Formula & System & Functional & Remark & Result \\
\hline
SnO2 (P42/mnm) with I on 2.08% of the O sites (1.1×10²¹ cm⁻³) & periodic array of neutral dopants, at the undoped r2SCAN lattice, site symmetry m, no spin-orbit coupling & LAK on r2SCAN geometries & the same calculation in HSE06 missed its lab check; another form is close in energy, and other methods may prefer it & Burstein–Moss shift of the undoped host at the same electron concentration in the rigid-band approximation 1.445 eV; optical mass for the same number of electrons added to the frozen bands of the undoped host 0.408 m_0; unscreened intraband plasma energy ħω_p of the dopant-free host with the Fermi level rigidly shifted to the same electron density 1.97 eV \\
heavily Si-doped γ-InSe (R3m), [Si] = 5.3×10²⁰ cm⁻³ (3.12% of In sites) & bulk layered crystal, periodic array of neutral dopants, site beside 3 Se and 1 In (in its layer's upper half, along z), at the undoped r2SCAN+rVV10 lattice, site symmetry 3m, no spin-orbit coupling & r2SCAN on r2SCAN+rVV10 geometries & the same calculation in HSE06 missed its lab check; another form is close in energy, and other methods may prefer it & Burstein–Moss shift of the undoped host at the same electron concentration in the rigid-band approximation 0.881 eV; optical mass for the same number of electrons added to the frozen bands of the undoped host 0.345 m_0; unscreened intraband plasma energy ħω_p of the dopant-free host with the Fermi level rigidly shifted to the same electron density 1.46 eV \\
ZnTe (F-43m) with 6.25% of the Te atoms replaced by P (1.1×10²¹ cm⁻³) & periodic array of neutral dopants, at the undoped r2SCAN+rVV10 lattice, no spin-orbit coupling & HSE06 on r2SCAN geometries & this method missed its lab check & optical band gap widening of the undoped host with the same number of holes in the rigid-band model 0.465 eV; hole optical mass from rigid-band filling of the pure host to the same carrier concentration 0.533 m_0; bare plasma energy for the same number of holes in the rigid bands of the undoped host 1.70 eV \\
β-Ga2O3 (C2/m) with P on 1.67% of the Ga sites (6.3×10²⁰ cm⁻³) & periodic array of neutral dopants, site beside 4 O, at the undoped r2SCAN lattice, site symmetry m, no spin-orbit coupling & LAK on r2SCAN geometries & the same calculation in HSE06 missed its lab check & Burstein–Moss shift of the undoped host at the same electron concentration in the rigid-band approximation 1.204 eV; optical mass for the same number of electrons added to the frozen bands of the undoped host 0.457 m_0; unscreened intraband plasma energy ħω_p of the dopant-free host with the Fermi level rigidly shifted to the same electron density 1.96 eV \\
substitutionally Ta-doped Zn$_{2}$SnO$_{4}$ (P$_{4122}$) (12.5% of Sn sites, 1.5×10²¹ cm⁻³) & periodic array of neutral dopants, at the undoped r2SCAN lattice, no spin-orbit coupling & LAK on r2SCAN geometries & the same calculation in HSE06 missed its lab check & Burstein–Moss shift of the undoped host at the same electron concentration in the rigid-band approximation 1.357 eV; optical mass for the same number of electrons added to the frozen bands of the undoped host 0.466 m_0; unscreened intraband plasma energy ħω_p of the dopant-free host with the Fermi level rigidly shifted to the same electron density 2.14 eV \\
P6₃mc phase of InN with 1.39% of its nitrogen atoms replaced by oxygen (4.5×10²⁰ cm⁻³) & periodic array of neutral dopants, at the undoped r2SCAN lattice, no spin-orbit coupling & r²SCAN & the same calculation in HSE06 missed its lab check & Burstein–Moss shift of the undoped host at the same electron concentration in the rigid-band approximation 1.357 eV; optical mass for the same number of electrons added to the frozen bands of the undoped host 0.334 m_0; unscreened intraband plasma energy ħω_p of the dopant-free host with the Fermi level rigidly shifted to the same electron density 1.36 eV \\
InSb (space group F-43m) doped with 9.0×10²⁰ cm⁻³ Cd occupying 6.25% of the In sublattice & periodic array of neutral dopants, at the undoped r2SCAN+rVV10 lattice, no spin-orbit coupling & HSE06 on r2SCAN geometries & this method missed its lab check & optical band gap widening of the undoped host with the same number of holes in the rigid-band model 0.608 eV; hole optical mass from rigid-band filling of the pure host to the same carrier concentration 0.393 m_0; bare plasma energy for the same number of holes in the rigid bands of the undoped host 1.78 eV \\
rhombohedral (R3m) InGaZnO$_{4}$ in which 4% of the Zn is replaced by Si ([Si] = 4.9×10²⁰ cm⁻³) & crystal with Ga and Zn in separate layers, periodic array of neutral dopants, at the undoped r2SCAN lattice, site symmetry m, no spin-orbit coupling & LAK on r2SCAN geometries & the same calculation in HSE06 missed its lab check & Burstein–Moss shift of the undoped host at the same electron concentration in the rigid-band approximation 1.119 eV; optical mass for the same number of electrons added to the frozen bands of the undoped host 0.417 m_0; unscreened intraband plasma energy ħω_p of the dopant-free host with the Fermi level rigidly shifted to the same electron density 1.80 eV \\